DFT results

Crystal & Method & Remark & Hole barrier [eV] \\
\hline
Zn$_{3}$Ag on a HfO$_{2}$ substrate & r2SCAN with HSE06 band edges & a learned potential made the glass; doubtful & 3.85 \\
Nb3Al on amorphous Al2O3 & r2SCAN with HSE06 band edges & a learned potential made the glass; doubtful & 4.45 \\
AlPrO$_{3}$/GaN gate stack & r2SCAN with hybrid band edges & a learned potential made the glass; 4f levels left out & 0.886 \\
BiIn on a SiO$_{2}$ substrate & r2SCAN with HSE06 band edges & a learned potential made the glass; doubtful & 5.16 \\
Co$_{3}$Lu on a SiO$_{2}$ substrate & r2SCAN with HSE06 band edges & a learned potential made the glass; doubtful & 5.67 \\
TcW on an Al$_{2}$O$_{3}$ substrate & r2SCAN with HSE06 band edges & a learned potential made the glass; doubtful & 4.26 \\
Co$_{3}$Cr on a ZrO$_{2}$ substrate & r2SCAN with HSE06 band edges & a learned potential made the glass; doubtful & 3.55 \\
P63/mmc Cd(10-10) on Pbca PdSe2(001) & r2SCAN+rVV10 with HSE06 band edges & this method failed a lab check: a barrier's change between two metals on one substrate & 0.464 \\
Zn$_{3}$Mo on an Al$_{2}$O$_{3}$ substrate & r2SCAN with HSE06 band edges & a learned potential made the glass; doubtful & 4.47 \\
Ru$_{3}$Ca on an Al$_{2}$O$_{3}$ substrate & r2SCAN with HSE06 band edges & a learned potential made the glass; doubtful & 4.97 \\
OsZr on amorphous HfO2 & r2SCAN with HSE06 band edges & a learned potential made the glass; doubtful & 4.24 \\
Fe$_{3}$Ca on a HfO$_{2}$ substrate & r2SCAN with HSE06 band edges & a learned potential made the glass; doubtful & 4.51 \\
amorphous La0.9Hf0.1O1.55 on 4H-SiC & r2SCAN with hybrid band edges & a learned potential made the glass & 1.89 \\
AlCo on an Al$_{2}$O$_{3}$ substrate & r2SCAN with HSE06 band edges & a learned potential made the glass; doubtful & 4.61 \\
I4/mmm Y2BiO2(001) on Fm-3m PbS(100) & r2SCAN+rVV10 with HSE06 band edges & this method failed a lab check: a barrier's change between two metals on one substrate & 0.763 \\
Ta3Ni on amorphous SiO2 & r2SCAN with HSE06 band edges & a learned potential made the glass; doubtful & 5.12 \\
amorphous Ba2Y2O5 on GaN & r2SCAN with hybrid band edges & a learned potential made the glass & 0.261 \\
Zr$_{0.8}$Ca$_{0.2}$O$_{1.8}$/GaN gate stack & r2SCAN with hybrid band edges & a learned potential made the glass & 1.14 \\
Zr$_{3}$Ir on a ZrO$_{2}$ substrate & r2SCAN with HSE06 band edges & a learned potential made the glass; doubtful & 4.23 \\
Nb$_{0.6}$Ge$_{0.4}$O$_{2.3}$/4H-SiC gate stack & r2SCAN with hybrid band edges & a learned potential made the glass & 2.75 \\
amorphous Al0.9Ho0.1O1.29N0.14 on GaN & r2SCAN with hybrid band edges & a learned potential made the glass; 4f levels left out & 0.727 \\
Mg$_{3}$Ti on a SiO$_{2}$ substrate & r2SCAN with HSE06 band edges & a learned potential made the glass; doubtful & 5.84 \\
CoGa on amorphous ZrO2 & r2SCAN with HSE06 band edges & a learned potential made the glass; doubtful & 3.92 \\
Bi on a HfO$_{2}$ substrate & r2SCAN with HSE06 band edges & a learned potential made the glass; doubtful & 3.46 \\
Zr$_{3}$Nb on a SiO$_{2}$ substrate & r2SCAN with HSE06 band edges & a learned potential made the glass; doubtful & 5.62 \\
InZr on an Al$_{2}$O$_{3}$ substrate & r2SCAN with HSE06 band edges & a learned potential made the glass; doubtful & 4.64 \\
Zr$_{0.8}$Al$_{0.2}$O$_{1.9}$/GaN gate stack & r2SCAN with hybrid band edges & a learned potential made the glass & 0.987 \\
monolayer Bi2Se3 on CoSi2(110) & r2SCAN+rVV10 with HSE06 band edges & the sheet didn't stay whole; this method failed a lab check: a barrier's change between two contacts, against spectra & 1.41 \\
W$_{3}$Tc on a HfO$_{2}$ substrate & r2SCAN with HSE06 band edges & a learned potential made the glass; doubtful & 3.90 \\
Mo3Y on amorphous Al2O3 & r2SCAN with HSE06 band edges & a learned potential made the glass; doubtful & 4.82 \\
P$_{0.6}$Al$_{0.4}$O$_{2.1}$/4H-SiC gate stack & r2SCAN with hybrid band edges & a learned potential made the glass & 3.00 \\
Pm-3m YB6(110) on Fm-3m PbTe(110) & r2SCAN+rVV10 with HSE06 band edges & this method failed a lab check: a barrier's change between two metals on one substrate & 0.817 \\